[PBEsol] FeSi (Pm-3m), -2% biaxial strain in the (111) plane: min. optical phonon freq. at Γ (imag. as negative) = 282.6 cm⁻¹
[MACE-MPA-0 (machine-learned potential)] Mn2CoSn (F-43m), -1% equibiaxial strain in (111): min. optical phonon freq. at Γ (imag. as negative) = 150.3 cm⁻¹
[Tersoff (force field)] hexagonal-diamond Ge (P63/mmc), +1.2% biaxial strain in the (11-20) plane: min. optical phonon freq. at Γ (imag. as negative) = 110.9 cm⁻¹
[PBEsol] Al2In2N2PAs (Pmm2), biaxially strained by +2% in the (100) plane, cell otherwise fixed: min. optical phonon freq. at Γ (imag. as negative) = 81.19 cm⁻¹